Calculated properties

a free-standing (110) film of 6 cation layers cut from tetragonal (P42/nmc) HfO2 (indexed on a 3.6 × 3.6 × 5.2 Å cell, 2×1 cell, bare, held to its symmetry) was studied in r2SCAN+rVV10 (remark: not checked against measurements; keeps its phase only while its symmetry is held), where its specific surface energy (mean of both faces) equals 2.3 J m⁻², its total energy relative to the bulk m-phase (P21/c) equals 746.0 meV per cation, its relative energy (vs. this slab's lowest-energy structure found) equals 211 meV per cation and its magnitude of the vacuum potential step across the slab equals 0.00 eV.
Within LDA on r2SCAN+rVV10 geometries, an isolated ZrO2(111) slab of 5 cation planes built from the cubic P-43m phase (at -1.5% biaxial strain, bare, held to its symmetry) (remark: not checked against measurements; keeps its phase only while its symmetry is held) is found to have a specific surface energy (mean of both faces, relative to the equally strained crystal) of 1.2 J m⁻², an energy relative to the unstrained bulk monoclinic (P21/c) phase of 401.4 meV per cation and a vacuum level offset ΔE_vac (positive polar face minus negative polar face) of -0.07 eV.
an unsupported 6-cation-layer Hf0.5Zr0.5O2 (100) slab cleaved from the antipolar Pbca phase (orientation given for a 10.0 Å × 5.2 Å × 5.1 Å cell, alternating hafnium and zirconium planes, biaxial strain ε = +3%, bare surfaces) was studied in HSE06 on r2SCAN+rVV10 geometries (remark: not checked against measurements), where its specific surface energy (mean of both faces, relative to the equally strained crystal) equals 1.6 J m⁻², its energy relative to the unstrained bulk monoclinic (P21/c) phase equals 619.5 meV per cation, its energy of the equally strained parent crystal relative to the unstrained bulk monoclinic (P21/c) phase equals 139.0 meV per cation and its magnitude of the vacuum potential step across the slab equals 0.00 eV.